Calculated properties

4H-SiC(0001), with one OH on each top Si atom, ordered monolayer of the silanetriol C12H28O3Si (O-H* + R-Si(OH)3 → O-Si(OH)2R* + H2O, R = dodecyl) by BEEF-vdW on rev-vdW-DF2 geometries (remark: this kind of calculation missed its lab check; on the hexagonally stacked one of this polytype's two terraces; the silanes aren't cross-linked) -> packing density with the lowest energy per molecule (out of 3.49, 4.07 and 4.88) 3.49 molecules/nm²